Q: What does r²SCAN give for rhombohedral Cs2SrPu3O12 [R-3m, no. 166]?
A: The in-plane electron effective mass m*_ab is 5.5 m_e.